Calculated properties

r²SCAN+rVV10 gives W5N6 (tungsten nitride) (No. 193) a bulk modulus B_0 of 360 GPa.
G0W0 from r²SCAN predicts that ScHfSb (scandium hafnium antimonide) (No. 139) (start: r²SCAN) has a τ_e at 2 eV (G₀W₀) of 4.3 fs, a single-shot GW inelastic MFP of excited electrons at 2 eV of 1.2 nm, a τ_h at 2 eV (G₀W₀) of 4.0 fs, a hole λ_inel (2 eV, G₀W₀) of 1.1 nm and a single-shot GW inelastic MFP of excited electrons at 5 eV of 0.4 nm.
r²SCAN+rVV10 predicts that NaReO4 (sodium rhenium oxide) (No. 88) has a density ρ of 5.68 g/cm³, an E_hull (compound itself excluded from the hull) of -192 meV atom⁻¹ and a cohesion energy of 5.42 eV per atom. When it is measured, the density is 5.39 g/cm³.
Boltzmann equation in the hybrid HSE06 gives La2O2Te (No. 164) an off-diagonal share of the lattice thermal conductivity at 300 K in an HSE06 BTE calculation of 2.00 %, a κ_L,max/κ_L,min at 300 K (HSE06, BTE) of 1.19, a smallest eigenvalue of κ_lat (HSE06, phonon BTE, T = 300 K) of 7.12 W/mK, a mean frequency-normalised phonon linewidth at 300 K from HSE06 Boltzmann transport of 2.30 % and a directionally averaged HSE06 κ_L at 300 K of 7.6 W/mK.
r2SCAN predicts that HoFe2Si2 (holmium iron silicide) (No. 139) has a mean imaginary relative permittivity ε″ due to interband transitions in the 800–2500 nm range of 27.4, a mean absorption cross section per unit volume of a small sphere in water at wavelengths from 700 to 1350 nm of 6.7 μm² per μm³ and a mean absorption cross section per unit volume of a small sphere in water at wavelengths from 400 to 700 nm of 17.1 μm² per μm³.
r²SCAN+rVV10, harmonic predicts that Th3Sb2As2 (No. 199) has an ω_min at cell-doubling q-points (r2SCAN, negative if imaginary) of 49 cm-1, a r2SCAN wavenumber of the highest optical mode at Γ excluding the non-analytical term of 168 cm-1, a min ω_opt(Γ) (r2SCAN, < 0 if imaginary) of 66 cm-1, an average phonon frequency ⟨ω⟩ calculated with r2SCAN of 116 cm-1, a zero-point energy E_ZP from r2SCAN phonons of 21.6 meV atom⁻¹ and a high-to-low edge ratio of the lowest-lying vibrational band gap at the r2SCAN level (1 if no gap opens) of 1.09.
r2SCAN gives L21 Co2HfAl an E_f of -0.55 eV per atom.
r²SCAN+rVV10 gives the (110) surface of pyrochlore Y2Hf2O7 (Fd-3m) a surface energy of 1.47 J/m2.